| Crystal | Space group | System | Method | Remark | Result |
|---|---|---|---|---|---|
| hydroxylated rutile SnO2(110) with 4.7 terminal OH and 4.7 μ-OH per nm² | - | reaction O-H* + O-SnCl3* → (O)2SnCl2* + HCl (later ligand exchange; following O-H* + SnCl4 → O-SnCl3* + HCl; the grafted Sn is bonded to one O and one OH of the surface), in-plane supercell area 1.29 nm² | transition-state theory on HSE06-D3(BJ)//r²SCAN+rVV10 | r2SCAN+rVV10 missed its lab check on barriers; sensitive to the slab's thickness; the products lie above the transition state | log10[k(100 °C)/s⁻¹] -0.1; log10[k(200 °C)/s⁻¹] 2.6; log10[k(300 °C)/s⁻¹] 4.3; log10[k(400 °C)/s⁻¹] 5.6 |
| zinc-blende ZnSe | F-43m | As on Se's site, net spin 1 μB at charge 0 and 0 μB at charge -1 | r²SCAN | such values missed their lab check | effective phonon energy ħΩ in charge state 0, along the 0/-1 configuration coordinate 13 meV; reorganisation energy λ for q = -1, starting at the q = 0 equilibrium geometry 0.23 eV; Huang–Rhys factor in charge state -1, starting from the geometry of charge state 0 12; effective phonon energy ħΩ in charge state -1, along the 0/-1 configuration coordinate 17 meV; PL band width W(0 K) for electron capture by the 0 state 0.17 eV |
| amorphous InGaZnO4 with 6.9 OH/nm² | - | band of the antisymmetric Ga-O stretch of OH bonded to Ga and W (mixed with the skeletal bend at W bonded to four F and three O; symmetric W-O stretch of OH bonded to Ga and W; one mode per cell) at the reacting site after the step O-WF5* + H2O → O-WF4(OH)* + HF (earlier: WF6 binds at O-H and loses F as HF), 1.2 nm² per periodic cell | rev-vdW-DF2 | one small patch, and a learned potential made the glass; the product may have lower forms | mean internuclear distance r of the bonds taking part in the stretch 1.969 Å |
| bare Mo(110) slab | - | one impact of a neutral 25 eV Ne atom, normal incidence, aimed 0.1 Å from the topmost Mo atom, impact parameters 0.10 Å to top-layer Mo and 1.47 Å to Mo lying 2.1 Å below the top, slab temperature 0 K, at maximum force on the projectile | r²SCAN molecular dynamics | one trajectory, not a mean | force on the bombarding species 88.1 eV/Å; projectile distance to the closest molybdenum atom 1.30 Å; projectile depth below the topmost host atom (negative if above) -1.25 Å; instantaneous projectile kinetic energy 1.38 eV |
| zinc(II) oxide | - | diffusion of interstitial Au, path: the lowest for long-range travel, charge +1 | r²SCAN | a rival form or path lies close; it may have changed its form; not checked against measurements | activation energy for migration under +2% biaxial strain in the (001) plane 0.976 eV |
| dicobalt hexacarbonyl tert-butylacetylene adsorbed on α-cristobalite SiO2(101) with 4.9 F per nm² | - | not dissociated, surface concentration 0.61E14 cm-2 | rev-vdW-DF2//r²SCAN+rVV10 | not checked against measurements | electronic adsorption energy ΔE_ads, exothermic negative -0.58 eV |
| the reaction Si3H8* → SiH3SiH2SiH2* + H* on Co/Si-terminated CoSi(100) precovered with 13.7 Si per nm² | - | 1.17 nm² cell | r²SCAN+rVV10//rev-vdW-DF2 | not checked against measurements; the slab's lower magnetic state isn't used | reaction energy with each species adsorbed separately -1.11 eV |
| monoclinic zirconium oxide | - | defect pair of Cl at the O position and Sc at the Zr position, charge +1, spin 1/2, on the O site with 3 Zr at a mean 2.09 Å, about C1 symmetry, nucleus: Zr with 7 O at 2.04 to 2.27 Å, 2.18 Å from the atom with the most spin | DD-PBE0 on HSE06 geometries | this charge is never the stable one; the isotropic part lacks core polarization | ⁹¹Zr anisotropic hyperfine coupling constant b (A∥ = a + 2b) 0.52 MHz |
| bare Ti(0001) | - | surface Ti atom (bonded to 2 H and 9 Ti, and to C of the adsorbate; level with the adsorbate-free surface's top heavy atom) beside reacted SiMe2(NMe2)2 (split into C4H10NSi (on Ti), 2 × H (on Ti) and C2H6N (on Ti)), coverage 0.84 per nm² | RPBE ΔSCF on r²SCAN+rVV10 geometries | its lab check passed, but had no case like this; other products may be lower | Ti 2p3/2 core-level binding energy relative to EF (calibrated against one experimental peak) 453.86 eV; Ti 2p3/2 core-level shift with respect to the substrate line 0.13 eV |
| bare Ni(111) | - | ordered monolayer of the thiol C12H10S (R-SH → RS* + ½ H2, R = biphenyl-4-yl), 3.85 molecules per nm², 2 per cell | rev-vdW-DF2 | not checked against measurements; uncertain by about 0.2 μB | change in spin moment of the ferromagnetic slab upon adsorption -0.5 μB per molecule |
| zinc-blende CdTe | F-43m | interstitial F | r²SCAN+rVV10 | - | closest fluorine–tellurium distance, charge state +1 2.10 Å |
| reaction SiFI3* → SiFI2* + I* on Si-terminated ZrSi2(021) (axes c < a < b) | - | - | harmonic transition-state theory on RPBE//rev-vdW-DF2 | the saddle is mainly another motion than the bond's breaking | log₁₀(k_−1/s⁻¹), reverse step, per site with θ = 1 for each reacting adsorbate, T = 300 °C 0.0; base-10 logarithm of the reactive sticking coefficient at 300 °C -8.0 |
| amorphous InGaZnO_x (In/Ga/Zn molar ratio 1/4/1) | - | O atom (bonded to 1 Ga and 2 Zn; 2.79 Å from the defect) at an O vacancy holding one H (charge +1; as H on metal; the missing O was bonded to 1 In, 1 Ga and 1 Zn; nearest metals Ga at 2.1 Å, Zn at 2.1 Å, In at 2.7 Å, Ga at 2.7 Å and Zn at 3.1 Å) | r²SCAN | not checked against measurements; a learned potential made the glass; without the cell's charged background, about 0.2 eV higher per unit of positive charge; with the core hole its sign may differ | O 1s BE shift (initial state only) vs. mean O BE of the defect-free film -0.05 eV; initial-state O 1s core-level binding energy shift relative to the same atom in the defect-free structure 0.03 eV |
| CH3CH2CH3 on Pt(111) | - | - | rev-vdW-DF2 | - | C–C bond length in the adsorbate 1.52 Å |
| clean a-Al2O3 slab | - | In atom (bonded to 2 C, and to O of the surface) of intact adsorbed InMe3, surface concentration Γ = 0.90 nm⁻² | r²SCAN ΔSCF on r²SCAN+rVV10 geometries | its lab check passed, but had no case like this; one small patch, and a learned potential made the glass; partly dissociated, with a bond stretched by over 18%; its calibration, in a metal, may not carry over; at best metastable, as a reacted form is lower | EB(In 3d5/2) (adsorbate-free surface E_vac = 0, calibrated to one experimental line) 450.94 eV |
| zinc-blende GaAs | F-43m | Be on Ga's site next to interstitial Li, charge 0, C3v symmetry, atom: the defect's Be, with 4 As and 1 Li as neighbours | r²SCAN | may depend on the cell's size and k-points | largest principal self-force constant with all other atoms frozen 9.89 eV/Å²; on-site force constant along the intermediate principal axis (all other atoms fixed) 5.15 eV/Å²; self-force constant along the softest principal axis with the rest of the lattice frozen 5.14 eV/Å² |
| an In dangling bond (backed by two As and one O) near the interface of HfO2 on In-terminated InAs(001) | - | 0.3 Å into the InAs from interface 1, the upper cation-terminated (001) face of InAs against HfO2, total charge 0, reaction: among the atoms of In• + HF, a step that breaks As-In and F-H and forms As-H | HSE | one path at one site in one model; the start was held apart, and is no minimum; the path dips below its start; not checked against measurements | energy change from the isolated neutral dangling bond and gaseous HF to the initial state 0.09 eV |
| β-Si3N4(0001) with 6.0 NH2 and 6.0 NH per nm² after 4.0 NH2 per nm² were exchanged for Cl | - | one impact of a neutral 25 eV Ar atom, straight down the normal, aimed 1.45 Å off the Cl atom sitting 0.3 Å above the top and 1.65 Å off the H atom sitting 0.8 Å below the top, slab at 0 K, at the point of strongest force on the projectile | r²SCAN molecular dynamics | one trajectory, not a mean | force on the bombarding species 17.2 eV/Å; projectile distance to the closest hydrogen atom 1.84 Å; projectile depth below the topmost host atom (negative if above) -0.10 Å; instantaneous projectile kinetic energy 7.23 eV |
| 6-fold site of α-AlF3(01-12) | - | ligand transfer F* + AlH(CH3)2 → H* + AlF(CH3)2, which hands H to a top Al atom (originally bonded to 6 F), 1.92 nm² slab cell | HSE06-D3(BJ)//r²SCAN+rVV10 | r2SCAN+rVV10 missed its lab check on barriers; a higher saddle may lie on the way; a lower path may exist | Ea from the initial state of the path 1.06 eV; ETS − E_separated reactants -0.67 eV; transition-state energy relative to the adsorbed products 2.09 eV; maximum energy climb along the path through desorption, from any state to a later one 2.74 eV |
| interstitial H near the a-HfO2/a-In2O3 interface | - | 0.6 Å from interface 1 in a-In2O3, bonded to 1 O for q = +1 and to 2 Hf + 1 In for q = -1, EF at the VBM of a-In2O3, relative to H2 molecules | HISS | one site in one model; not checked against measurements | formation energy (q = 0) 2.53 eV; formation energy (q = -1) 3.84 eV |
| H2O adsorbed on Si-terminated Mo3Si(110) precovered with 17.7 O per nm² | - | 1.35 nm² cell | RPBE//rev-vdW-DF2 | the same calculation in rev-vdW-DF2 missed its lab check on clean surfaces; the surface itself rearranges; the layer rearranges into a lower form than its reference; the layer has a lower arrangement that the search missed; may include a further rebuilding of the surface | adsorbate binding energy (negative = attractive) -1.21 eV |
| gallium(III) nitride | - | defect pair of Be at the Ga position and a N vacancy, charge +1, spin 1/2, about C3v symmetry, nucleus: Ga with 3 N at 1.90 to 1.91 Å, with the most spin, mean of 3 alike | r²SCAN on HSE06 geometries | this charge is never the stable one; the isotropic part lacks core polarization; in a test radical the isotropic part was over 25% off the all-electron value | Fermi contact term for ⁶⁹Ga 175 MHz; dipolar hyperfine coupling T(⁶⁹Ga) (A∥ = A_iso + 2T) 35.5 MHz |
| shorted metal-ferroelectric-metal structure of Pca2_1 Hf0.5Zr0.5O2(001) with Ag(110) as top and bottom electrodes | - | film thickness 8 cation planes, chemically ordered alloy, face-centered cubic silver strained in-plane to match the film, atomically sharp interfaces, single-domain state, P measured from cubic fluorite | HSE06 band edges on the r²SCAN+rVV10 line-up | this method missed its lab check; the electrode is strained by up to 6.8%; an electrode reconstructed | electron injection barrier at the electrode from which the polarization points away 3.14 eV; conduction-band offset from the electrode Fermi level (P toward the interface) 2.67 eV; p-type SBH (polarization away from the interface) 2.65 eV; hole Schottky barrier height with polarization pointing toward the interface 3.13 eV |
| monoclinic HfO2 | P21/c | Ba on Hf's site next to Zr on Hf's site, charge -2 | r²SCAN | - | Bader effective charge of an individual O atom at a distance of 0.9 Å from the defect center -1.27 e; Bader effective charge of an individual O atom at a distance of 2.4 Å from the defect center -1.29 e; Bader effective charge of an individual O atom at a distance of 2.5 Å from the defect center -1.36 e; Bader effective charge of an individual O atom at a distance of 2.6 Å from the defect center -1.29 e; Bader effective charge of an individual Hf atom at a distance of 2.8 Å from the defect center 2.63 e; Bader effective charge of an individual O atom at a distance of 2.8 Å from the defect center -1.36 e |
| gallium(III) phosphide | - | Pt at the Ga position, charge +1, spin 1, about Cs symmetry, nucleus: Ga with 4 P at 2.35 to 2.38 Å, 3.9 Å from the atom with the most spin | PBEsol on HSE06 geometries | the ground state is unsure | net unpaired spin inside the atomic Voronoi polyhedron 0.027 electrons |
| O vacancy near the interface of SiO2 on strain-relaxed Si0.75Ge0.25(001) | - | at a depth of 3.1 Å in amorphous SiO2 from interface 1, 2-fold coordinated by Si | HSE | one site in one model; one charge is only metastable; not converged with the cell's size; this method missed its lab check | configuration-coordinate difference ΔQ between the +2 and +1 charge states 5.3 amu^½ Å |
| carbon | Fd-3m | substitutional Cr impurity, spin magnetic moments of 2 and 1 μB in charge states 0 and -1, respectively | HISS | such values missed their lab check | reorganisation energy λ for q = 0, starting at the q = -1 equilibrium geometry 0.03 eV; Huang–Rhys factor in charge state 0, starting from the geometry of charge state -1 0.33; effective phonon energy ħΩ in charge state 0, along the 0/-1 configuration coordinate 90 meV; reorganisation energy λ for q = -1, starting at the q = 0 equilibrium geometry 0.03 eV; Huang–Rhys factor in charge state -1, starting from the geometry of charge state 0 0.32; effective phonon energy ħΩ in charge state -1, along the 0/-1 configuration coordinate 90 meV |
| SiH3CH3* → SiH2CH3* + H* step on PtSi(011) with Si termination, axes b < a < c, and 17.7 Pt per nm² preadsorbed | - | slab cell with a surface area of 1.58 nm² | rev-vdW-DF2 | this method missed its lab check on clean surfaces' barriers; an adsorbed state may be short-lived; no saddle was found on the path | proposed-path E_max relative to infinitely separated product adsorbates 1.15 eV |
| non-crystalline In-Zn oxide of metal composition In:Zn = 2:1 | - | mean spectrum of 8 random O atoms, defect-free, melt-quenched sample 8, broadened by 1 eV, energy scale aligned to the experimental peak of ZnO | r²SCAN with a full core hole | such values missed their lab check; a learned potential made the glass | E_onset (O K-edge, σ = 0.25 Mb) 531.59 eV; centre of gravity of the oxygen K-edge X-ray absorption spectrum over 528–548 eV 538.34 eV; O K-edge NEXAFS peak position (1st of 2) 533.4 eV; O K-edge XAS peak position (peak 2 of 2) 536.8 eV |
| SiH2Cl2 adsorbed on Si-terminated IrSi(011) (axes b < a < c) precovered with 2.5 CH2CHCH2 per nm² | - | slab cell with a surface area of 1.57 nm² | r²SCAN+rVV10//rev-vdW-DF2 | the same calculation in rev-vdW-DF2 missed its lab check on clean surfaces | adsorbate binding energy (negative = attractive) -0.39 eV |
| amorphous InGaZnO_x (In/Ga/Zn molar ratio 3/1/1) | - | O atom (bonded to 2 In and 1 Zn; 2.31 Å from the defect) at an O vacancy holding one H (charge +1; as H on metal; the missing O was bonded to 2 In and 2 Zn; nearest metals Zn at 1.5 Å, In at 2.2 Å, In at 2.3 Å, Zn at 2.3 Å and Zn at 3.4 Å) | r²SCAN | such values missed their lab check; a learned potential made the glass | ¹⁷O NMR quadrupolar coupling parameter C_Q 5.09 MHz; electric-field-gradient (EFG) asymmetry η 0.36 |
| bare CoSi2(111), ending in a Si-Co-Si trilayer | - | ordered monolayer of the amine C12H27N (R-NH2 → RNH2*, R = dodecyl), Γ = 5.47 molecules nm⁻², 2/cell | optB88-vdW on rev-vdW-DF2 geometries | not checked against measurements; noisy by about 0.05 eV | bare-substrate work function 5.31 eV |